Simulation summary

Q: What does HSE06 give for a neutral vacancy on the tellurium sublattice in MgTe (P4$_{2}$/mnm) (32-atom cell, Mg-rich) (remark: doubtful: it includes the strain energy of another functional's geometry)?
A: The defect formation energy is 1.9 eV.